ZnAs₂Cl₂ (R3̄m) by r²SCAN+D4 => cell volume per atom 23.8 Å3/atom
MoO₃ (Pc), temperature: 900, bands: hse06, carriers: electrons, doping: 19 by AMSET without the carriers' screening of phonons (r²SCAN's bands fitted to HSE06's, with spin-orbit coupling) => electron mobility at 900 K (AMSET) 2 cm²/(V s), μ_e (AMSET, 900 K, second-best axis) 2 cm²/(V s), Fröhlich scattering fraction for electrons in the impurity-free crystal at 900 K 65 %, electron POP scattering rate at 900 K (undoped crystal) 524.4 per ps, electron mobility at n = 10¹⁹ cm⁻³ and 900 K (AMSET) 2 cm²/(V s), electrical conductivity at an electron concentration of 10¹⁹ cm⁻³ and 900 K (AMSET) 2 S/cm